Simulation summary

We ran harmonic transition-state theory on RPBE//rev-vdW-DF2 on the reaction Zr(CH3NCH2)(N(CH3)2)3* → Zr(N(CH3)2)3* + CH3NCH2* on Al-terminated D023-ZrAl3(110) and found that its log10 of the forward rate constant in s⁻¹ (200 °C) is 1.9, its log10 of the forward rate constant in s⁻¹ (300 °C) is 3.8, its log10 of the forward rate constant in s⁻¹ (400 °C) is 5.0 and its log10 of the backward rate constant in s⁻¹ (300 °C, per site at unit coverages) is 3.6.

When vanadium at the Al position in α-Al$_{2}$O$_{3}$ (charge 0, spin 1, about C3 symmetry, nucleus: Al with 6 O at 1.85 to 1.99 Å, 2.69 Å from the atom with the most spin) is calculated with PBEsol on HSE06 geometries, the quadrupole coupling eQVzz/h of ²⁷Al is 2.74 MHz and the net spin on the atom (in its Voronoi cell) is 0.001 electrons.

When an In atom (bonded to 5 O; to 6 O without the defect; 2.42 Å from the defect) at an O vacancy (charge +2; the missing O was bonded to 2 In and 1 Ga; nearest metals Ga at 2.1 Å, In at 2.4 Å, In at 2.4 Å, In at 3.5 Å and Ga at 3.7 Å) in amorphous In-Ga-Zn oxide (In:Ga:Zn = 3:2:1) is calculated with HSE06 on r2SCAN geometries (remark: such values missed their lab check, which had only other elements; a learned potential made the glass), the quadrupole coupling C_Q of ¹¹⁵In is 292 MHz.

We ran LAK on r2SCAN geometries on an O atom (bonded to 1 In and 3 Ga; 3.73 Å from the defect) at an O vacancy (charge +2; the missing O was bonded to 3 In and 1 Ga; nearest metals In at 2.4 Å, In at 2.5 Å, In at 2.5 Å, Ga at 2.5 Å and Ga at 3.2 Å) in amorphous mixed oxide of indium, gallium and zinc in the atomic proportions 1:4:1 (remark: such values missed their lab check; a learned potential made the glass; includes a lasting rearrangement of the glass) and found that its quadrupole coupling C_Q of ¹⁷O is 1.90 MHz.

When S-adsorbed Mo(211) (θ = 2.1 S/nm², initially adsorbate-free surface) (0.97 nm² cell) is calculated with RPBE//r2SCAN+rVV10 (remark: r2SCAN+rVV10 missed its lab check on level shifts; r2SCAN+rVV10's magnetism here may be an artefact), the work function is 4.09 eV and the change in work function from the unmodified surface is 0.16 eV.

We ran r2SCAN-D4//ωB97X-D3(BJ) on the complex of TiH$_{2}$Cl$_{2}$ with AlH$_{2}$Cl formed when TiHCl$_{3}$ and AlH$_{3}$ exchange ligands in the gas phase (singlet) (remark: not checked against measurements) and found that its enthalpy at 298 K relative to the separated reactants is -116.6 kJ/mol.

When the reaction chd* → cyclo[CH2CHCHCHCHCH]* + H* on Rh(111) precovered with 2.5 Me-amd per nm² (1.57 nm² cell, Me-amd: N,N'-dimethylacetamidinate, chd: 1,3-cyclohexadiene) is calculated with RPBE//rev-vdW-DF2 (remark: any barrier to entering the layer is left out), the energy of the transition state relative to the gas-phase reactant is 1.70 eV.

We ran HSE06 on F at the O position complexed with Nb at the Zr position in monoclinic ZrO$_{2}$ (charge 0, spin 1, on the O site with 3 Zr at a mean 2.09 Å, about C1 symmetry, nucleus: Nb with 6 O at 2.09 to 2.28 Å and 1 F at 2.22 Å, part of the defect and with the most spin) (remark: not checked against measurements) and found that its quadrupole coupling eQVzz/h of ⁹³Nb is -47.0 MHz and its field-gradient asymmetry η is 0.10.

When Ta in an interstitial position in cristobalite-like GeSe$_{2}$ [I-42d, #122] is calculated with r2SCAN+rVV10 with HSE06 band edges (remark: a lower state may be missing; a charge may not be stable), the zero phonon line (hole capture at charge 0) is 1.19 eV, the relaxation energy (hole capture at charge 0) is 0.20 eV and the emission width at 300 K (hole capture at charge 0) is 0.25 eV.

When Fe at the Ga position complexed with S at the N position in wurtzite GaN (charge 0, spin 2, about Cs symmetry, nucleus: Fe with 3 N at 1.97 to 2.05 Å and 1 S at 2.29 Å, part of the defect and with the most spin) is calculated with r2SCAN on HSE06 geometries, the net spin on the atom (in its Voronoi cell) is 3.472 electrons.

We ran r2SCAN+rVV10 on the band of the rock of CH3 bonded to C (mixed with the Si-O stretch of O bonded to Al and Si; the 2nd highest in wavenumber of 5 such; 3 modes per cell) at the reacting site after the step O-SiMe3* + [AlMe2(OiPr)]2 → O-Al2Me3(OiPr)2* + SiMe4 (earlier: SiMe3(NMe2) binds at O-H and loses NMe2 as HNMe2) on α-cristobalite SiO2(101) with 4.9 single silanols per nm² (1.6 nm² cell) (remark: the product may have lower forms) and found that its share of the named motion in the band is 39 %.

When In-site-doped InSb (F-43m) with 9.0×10²⁰ Zn atoms per cm³ (6.25% of that sublattice) (periodic array of neutral dopants, at the undoped r2SCAN+rVV10 lattice, no spin-orbit coupling) is calculated with TASK on r2SCAN geometries (remark: not checked against measurements), the band velocity relative to the undoped band's (corrected for the array's band folding, at the Fermi surface) is 1, the spectral weight kept by the unfolded band (at the Fermi surface) is 96 %, the share of the band on Zn (at the Fermi surface) is 2.1 % and the share of the band on the replaced atom before doping (at the Fermi surface) is 1.3 %.

When TiI4 adsorbed on Al-terminated γ-TiAl(110) precovered with 3.7 CH3CH(CH2)CH3 per nm² (1.37 nm² cell) is calculated with rev-vdW-DF2 (remark: this method missed its lab check on clean surfaces; the surface itself rearranges; an adsorbed state may be short-lived; may include a further rebuilding of the surface), the adsorption energy (negative if bound) is -0.79 eV.

When Sb-site-doped InSb (F-43m) with 4.5×10²⁰ As atoms per cm³ (3.12% of that sublattice) (periodic array of neutral dopants, at the undoped r2SCAN+rVV10 lattice, no spin-orbit coupling) is calculated with LAK on r2SCAN geometries (remark: not checked against measurements), the shift of the valence band edge on doping (aligned at the host's cores) is -0.018 eV, the spectral weight kept by the valence band edge is 99 %, the share of the valence band edge on As is 1.2 %, the shift of the conduction band edge on doping (aligned at the host's cores) is -0.081 eV, the spectral weight kept by the conduction band edge is 96 % and the share of the conduction band edge on As is 2.0 %.

We ran r2SCAN+rVV10//rev-vdW-DF2 on the reaction cyclo[C(CH3)(NCH3)N(CH3)SiH2]* → SiH2C(CH3)(NCH3)2* on Ni/Si-terminated NiSi(010) (axes b < a < c) (remark: not checked against measurements; a bond is so stretched that an adsorbate may be little more than its pieces) and found that its reaction energy (each species adsorbed separately) is -0.83 eV.

We ran G0W0@ωB97X-D3(BJ)//ωB97X-D3(BJ) on gaseous ZrEt (name: ethylzirconium) (remark: not checked against measurements; a ground state's spin is unsure) and found that its binding energy of occupied level 1 (counted from the highest, with levels of like energy grouped) is 5.9 eV, its binding energy of occupied level 2 (counted from the highest, with levels of like energy grouped) is 6.5 eV, its binding energy of occupied level 3 (counted from the highest, with levels of like energy grouped) is 6.9 eV, its binding energy of occupied level 4 (counted from the highest, with levels of like energy grouped) is 9.4 eV, its binding energy of occupied level 5 (counted from the highest, with levels of like energy grouped) is 12.6 eV and its binding energy of occupied level 6 (counted from the highest, with levels of like energy grouped) is 13.1 eV.

We ran PW6B95-D3(BJ)//ωB97X-D3(BJ) on the reactant complex of the gas-phase abstraction Ti(CH3CH(CH3)O)4 + CH3 → Ti(CH3CH(CH2)O)(CH3CH(CH3)O)3 + CH4 (doublet) (remark: not checked against measurements) and found that its enthalpy at 298 K relative to the separated reactants is -8.1 kJ/mol.

We ran r²SCAN on Al on C's site next to Si on C's site in C [Fd-3m] (in its lowest form at each charge) (remark: the pair may not be bound) and found that its lowest principal value of the elastic dipole (positive if it expands the crystal) (charge -1, Fermi level at the valence band top) is 49.4 eV, its middle principal value of the elastic dipole (positive if it expands the crystal) (charge -1, Fermi level at the valence band top) is 58.7 eV and its highest principal value of the elastic dipole (positive if it expands the crystal) (charge -1, Fermi level at the valence band top) is 58.7 eV.

When zinc and tungsten co-doped Hf$_{0.5}$Zr$_{0.5}$O$_{2}$, antipolar orthorhombic phase (Pbca), at 3.12% and 3.12% of cation sites, respectively (stress-free, one quasi-random Hf15Zr15ZnWO64 cell) is calculated with r2SCAN+rVV10, the effective coordination number of Zn is 5.8, the mean bond length of Zn is 2.150 Å, the effective coordination number of Hf is 6.8, the mean bond length of Hf is 2.133 Å, the effective coordination number of Zr is 6.8 and the mean bond length of Zr is 2.143 Å.

We ran r2SCAN+rVV10 on Co_1 on Al(110) (remark: this method missed its lab check on metal adatoms; the adatom is metastable, as it's lower once it enters or rearranges the surface) and found that its adsorption energy from the free atom (negative if bound) is -4.492 eV.

We ran r2SCAN+rVV10//rev-vdW-DF2 on the loss of one O atom from adsorbed CH$_{3}$C(CH)O to the Ir(100) surface, leaving CH$_{3}$CCH* and O* (remark: not checked against measurements) and found that its reaction energy (each species adsorbed separately) is -0.31 eV.

We ran HSE06 on Pt in an interstitial position in zinc-blende AlSb (remark: a lower state may be missing; a charge may not be stable; a further charge may be stable; this method missed its lab check) and found that its highest stable charge is 0.00 e and its lowest stable charge is -2 e.

When the etch step (*GeH)(*Si)2Si(OH) + HCl(g) → (*GeH)(*Si)2SiCl + H2O(g) (HCl replacing OH) on Si0.5Ge0.5(100), with OH on each dimer's Si and H on its Ge, on alternate sides of the row (at the Si that starts bonded to O at 1.66, Si at 2.35, Si at 2.36 and Ge at 2.47 Å, whose 1.66 Å bond breaks, 1.22 nm² cell) is calculated with r2SCAN+rVV10 (remark: one random arrangement of the alloy), the Si-Cl distance at the transition state (a bond that the reaction forms) is 2.39 Å, the O-H distance at the transition state (a bond that the reaction forms) is 0.98 Å, the Cl-H distance at the transition state (a bond that the reaction breaks) is 2.17 Å and the Si-O distance at the transition state (a bond that the reaction breaks) is 2.01 Å.

We ran r2SCAN molecular dynamics on one impact of a neutral 35 eV Ar atom on clean TiN(100) (incident along the normal, on a line that passes 1.08 Å from N at the top and 1.12 Å from Ti 0.2 Å below the top, slab at 0 K, at the moment of the greatest force on the projectile) (remark: one trajectory, not a mean) and found that its force on the projectile is 39.0 eV/Å, its distance from the projectile to the nearest Ti atom is 1.60 Å, its depth of the projectile (below the host's highest atom, negative above it) is -0.83 Å and its kinetic energy of the projectile is 11.77 eV.